We ran r2SCAN-D4//PBE0-D3(BJ) on the gas-phase reaction LaCl3(NMe3) → LaCl3 + NMe3 (remark: not checked against measurements) and found that its bond dissociation energy at 298 K (as an enthalpy) is 132.9 kJ/mol.
When the gas-phase reaction GeMe3(NEt2) → GeMe2(NEt2) + Me is calculated with PBE0-D3(BJ), the bond dissociation energy at 298 K (as an enthalpy) is 310.6 kJ/mol and the ΔS(298 K, 1 bar) for the reaction is 163 J/(mol K).
We ran ωB97M-V//PBE0-D3(BJ) on the gas-phase reaction SiCl2(NH2)2 → SiCl2(NH2) + NH2 (remark: not checked against measurements) and found that its bond dissociation energy at 298 K (as an enthalpy) is 473.1 kJ/mol, its reaction Gibbs free energy at 298 K and 1 bar is 421 kJ/mol, its reaction Gibbs free energy at 500 K and 1 bar is 386 kJ/mol and its reaction Gibbs free energy at 700 K and 1 bar is 352 kJ/mol.
When the gas-phase reaction HfF(OMe)3 → HfF(OMe)2 + OMe is calculated with r2SCAN-D4//PBE0-D3(BJ) (remark: not checked against measurements), the bond dissociation energy at 298 K (as an enthalpy) is 466.8 kJ/mol.